Calculated properties

When the neutral v_Se defect in Zn3Se2S [Cc] is calculated with r2SCAN meta-GGA, the net moment change per monovacancy (ΔM_vac) is 0.00 μ_B.

When the neutral v_O defect in BiTa3O9 [Pnma] is calculated with r2SCAN meta-GGA, the net moment change per monovacancy (ΔM_vac) is 0.00 μ_B.

When the neutral v_O defect in NaSr2Nb2O7 [I4/mmm] is calculated with r2SCAN meta-GGA, the net moment change per monovacancy (ΔM_vac) is 0.03 μ_B.

We ran r2SCAN meta-GGA on the neutral v_Nb defect in Nb5Ga3 [I4/mcm] and found that its net moment change per monovacancy (ΔM_vac) is 0.00 μ_B.

When the neutral v_Cd defect in Cd2ZnS3 [Cmc2_1] is calculated with r²SCAN+rVV10, the net moment change per monovacancy (ΔM_vac) is 0.00 μ_B.

When the neutral v_Ge defect in Cs2GeI4 [I4/mmm] is calculated with r²SCAN+rVV10, the net moment change per monovacancy (ΔM_vac) is 0.00 μ_B.

We ran r²SCAN+rVV10 on the neutral v_Ag defect in AgGaTeSe [I2_12_12_1] and found that its net moment change per monovacancy (ΔM_vac) is 0.00 μ_B.

When the neutral v_Y defect in YMgAg [P-62m] is calculated with r2SCAN meta-GGA, the net moment change per monovacancy (ΔM_vac) is 0.00 μ_B.

We ran r2SCAN meta-GGA on the neutral v_Ag defect in ordered AgGaTe0.5Se1.5 [C2] and found that its net moment change per monovacancy (ΔM_vac) is 0.00 μ_B.

We ran r2SCAN meta-GGA on the neutral v_Cu defect in K2Cu2ThSe4 [C2/m] and found that its net moment change per monovacancy (ΔM_vac) is 0.00 μ_B.

When the neutral v_Al defect in ordered Ga0.5Al0.5N [P3m1] is calculated with r²SCAN+rVV10, the net moment change per monovacancy (ΔM_vac) is 3 μ_B.

We ran r2SCAN meta-GGA on the neutral v_O defect in GaNb3O9 [Pmc2_1] and found that its net moment change per monovacancy (ΔM_vac) is 0.05 μ_B.

We ran r2SCAN meta-GGA on the neutral v_Au defect in BaAu2In2 [Pnma] and found that its net moment change per monovacancy (ΔM_vac) is 0.00 μ_B.

When a neutral O vacancy in NiGaAlO4 [Imma] is calculated with r2SCAN meta-GGA, the net moment change per monovacancy (ΔM_vac) is 0.00 μ_B.

When the neutral v_Ca defect in Ca2Pd2Bi [Fdd2] is calculated with r2SCAN meta-GGA, the net moment change per monovacancy (ΔM_vac) is 0.00 μ_B.

When the neutral v_Se defect in stannite CuZn2GaSe4 is calculated with HSE06 hybrid DFT, the net moment change per monovacancy (ΔM_vac) is 0.00 μ_B.

We ran r²SCAN+U on a neutral V vacancy in Mg5VO6 [C2/m] and found that its net moment change per monovacancy (ΔM_vac) is 2.15 μ_B.

When the neutral v_N defect in CsNbN2 [Fd-3m] is calculated with r2SCAN meta-GGA, the net moment change per monovacancy (ΔM_vac) is 0.65 μ_B.

We ran r2SCAN meta-GGA on the neutral v_O defect in Zr3SnO8 [P-43m] and found that its net moment change per monovacancy (ΔM_vac) is 0.00 μ_B.

We ran r2SCAN meta-GGA on a neutral Al vacancy in ScAl3N4 [Cm] and found that its net moment change per monovacancy (ΔM_vac) is 3 μ_B.

When the neutral v_Ga defect in ordered CuGaSe1.5S0.5 [C2] is calculated with r²SCAN+rVV10, the net moment change per monovacancy (ΔM_vac) is 1 μ_B.

When the neutral v_N defect in La2WN3 [C2/m] is calculated with r2SCAN meta-GGA, the net moment change per monovacancy (ΔM_vac) is 0.82 μ_B.

We ran r²SCAN+rVV10 on a neutral Te vacancy in Y7Cu3Te12 [P1] and found that its net moment change per monovacancy (ΔM_vac) is 0.00 μ_B.

We ran r2SCAN meta-GGA on the neutral v_O defect in Ra3Ru2O7 [I4/mmm] and found that its net moment change per monovacancy (ΔM_vac) is 1.37 μ_B.